When the (310) surface of W2Ni3Pt4 in C2/m is calculated with DFT (r2SCAN) (remark: on (310), next to Ni, Pt and W), the energy of H2S's fragments side by side in r2SCAN is -3.78 eV.

When BaAg2Ge2 in I4/mmm is calculated with DFT-PBEsol, the theoretical band gap is 0.00 eV.